Simulation summary

Na2MgHgF6 (space group R3) (R3 order with 46% unlike pairs) was studied in r²SCAN, where its formation enthalpy equals -2.81 eV per atom.

Within HSE12, Ge4Pb7Sn (space group P3m1, no. 156) is found to have a computed Eg of 0.00 eV.